Simulation summary

## 3-atom Co cluster on the bare, p(2×2)-reconstructed Si(100) surface with buckled dimers
r²SCAN+rVV10 results
remark: this method missed its lab check; reactions weren't searched for, so a lower one may exist
energy of a form that breaks surface bonds, relative to the lowest intact form: -1.57 eV

## 3-atom Co cluster on θ-TaN(0001) with a full layer of NH in the sites of the next N
DFT-PBEsol results
remark: an idealized termination; the same calculation in r2SCAN+rVV10 missed its lab check; reactions weren't searched for, so a lower one may exist
energy of a form that breaks surface bonds, relative to the lowest intact form: 0.09 eV

## a 3-atom Ru cluster on monolayer MoTe2
r²SCAN+rVV10 results
remark: this method missed its lab check; reactions weren't searched for, so a lower one may exist
energy of a form that breaks surface bonds, relative to the lowest intact form: -6.34 eV

## a 2-atom Pt cluster on monolayer 1T-PtSe2
r²SCAN+rVV10 results
remark: this method missed its lab check; reactions weren't searched for, so a lower one may exist
energy of a form that breaks surface bonds, relative to the lowest intact form: -0.33 eV

## Mn5 cluster adsorbed on clean GaAs(110)
r²SCAN+rVV10 results
remark: this method missed its lab check; reactions weren't searched for, so a lower one may exist
energy of a form that breaks surface bonds, relative to the lowest intact form: 0.08 eV

## a 4-atom Co cluster on α-cristobalite SiO2(101) with 4.9 NH2 per nm²
r²SCAN+rVV10 results
remark: the surface is metastable, as it has a lower form; this method missed its lab check; reactions weren't searched for, so a lower one may exist
energy of a form that breaks surface bonds, relative to the lowest intact form: -0.88 eV

## Pd_n cluster (n = 3) adsorbed on a 1T-phase SnS2 monolayer
r²SCAN+rVV10 results
remark: this method missed its lab check; reactions weren't searched for, so a lower one may exist
energy of a form that breaks surface bonds, relative to the lowest intact form: -1.20 eV

## W6 cluster adsorbed on clean IrO2(110)
r²SCAN+rVV10 results
remark: the thin slab distorts; this method missed its lab check; reactions weren't searched for, so a lower one may exist
energy of a form that breaks surface bonds, relative to the lowest intact form: -4.42 eV